monoclinic C9H6Cd2Cl3N7 (space group P21)
functional: r2SCAN+rVV10
hole mass along the b-axis: 9.2 mₑ
effective mass of holes in a direction inclined at 5° to [10−1]: 9.3 mₑ

cubic Bi5S8 (space group F-43m)
functional: r2SCAN+rVV10
fractional change in magnetic moment per fractional change in volume: 0.43
bulk modulus under hydrostatic loading: 36.5 GPa

Hf2Pd4Au3 (space group C2/m)
functional: r2SCAN
theoretical Eg: 0.00 eV

GdNiO3 (space group Pnma)
functional: r2SCAN+U
Gd-site Vzz: -12.1 ×10²¹ V/m²
EFG asymmetry parameter η at the Gd site: 0.26
unsigned quadrupole coupling constant (QCC) of Gd: 371 MHz
max. NQR freq. (Gd): 188 MHz

Zr2ZnP (space group Amm2)
functional: r2SCAN
Zr 4d partial density of states at the Fermi level per eV per Zr atom: 0.95
Zn 3d partial density of states at the Fermi level per eV per Zn atom: 0.033
P 3p partial density of states at the Fermi level per eV per P atom: 0.051

tetragonal Ca2ScPt3Si4 (space group P-4m2)
functional: r2SCAN
Ca-site Vzz: 1.32 ×10²¹ V/m²
EFG asymmetry parameter η at the Ca site: 0.38
unsigned quadrupole coupling constant (QCC) of Ca: 1.30 MHz
max. NQR freq. (Ca): 0.274 MHz
Sc-site Vzz: 1.15 ×10²¹ V/m²
EFG asymmetry parameter η at the Sc site: 0.00

tetragonal Y2HfAs3 (space group I4/mmm)
functional: r2SCAN
E_form: -1.54 eV per atom

monoclinic KIr(PO4)2 (space group C2/m)
functional: r2SCAN
mean atoms-in-molecules (AIM) basin volume for K: 20.4 Å3
mean atoms-in-molecules (AIM) basin volume for Ir: 11.1 Å3
mean atoms-in-molecules (AIM) basin volume for P: 3.0 Å3
mean atoms-in-molecules (AIM) basin volume for O: 15.4 Å3

BeAl2Po4 (space group I-4)
functional: r2SCAN shifted to the HSE06 gap+SOC
n⊥c (λ = 589 nm): 3.88
refractive index nc at 589 nm: 3.84

triclinic Tl2ReBr6 (space group P-1)
functional: r2SCAN+rVV10
energy above the convex hull: 26 meV atom⁻¹
crystal binding energy relative to isolated atoms: 3.10 eV per atom
ρ: 6.56 g/cm³
spin-orbit-corrected formation energy per atom: -0.648 eV per atom

Sc4TeS2 (space group Cmcm)
functional: r2SCAN
elastic constant C44: 16.0 GPa
elastic constant C55: 44.6 GPa
elastic constant C66: 72.3 GPa

tetragonal Hf3Fe2Au (space group P4/mmm)
functional: r2SCAN
Hf 5d orbital occupancy per atom: 3.1
Hf 5d-band center vs. EF (occupied states): -2.37 eV
Fe 3d orbital occupancy per atom: 6.9
Fe 3d-band center vs. EF (occupied states): -1.73 eV
Au 5d orbital occupancy per atom: 9.5
Au 5d-band center vs. EF (occupied states): -5.46 eV

triclinic NiMn3Sn2(PO4)6 (space group P1)
functional: r2SCAN+U
mean atoms-in-molecules (AIM) basin volume for Ni: 9.0 Å3
mean atoms-in-molecules (AIM) basin volume for Mn: 8.7 Å3
mean atoms-in-molecules (AIM) basin volume for Sn: 11.1 Å3
mean atoms-in-molecules (AIM) basin volume for P: 2.9 Å3
mean atoms-in-molecules (AIM) basin volume for O: 15.0 Å3

orthorhombic Y2Mn5B4 (space group Fmmm)
functional: r2SCAN
Y 4d orbital occupancy per atom: 2.0
Y 4d-band center vs. EF (occupied states): -2.77 eV
Mn 3d orbital occupancy per atom: 5.8
Mn 3d-band center vs. EF (occupied states): -2.45 eV
B 2p orbital occupancy per atom: 2.7
B 2p-band center vs. EF (occupied states): -3.21 eV

hexagonal LiPrSn (space group P63mc)
functional: HSE06
remark: 4f levels left out
theoretical Eg: 0.00 eV

BiFe2GaO6 (space group C2/c)
functional: r2SCAN+U
net magnetization: 0.00 Bohr magnetons per atom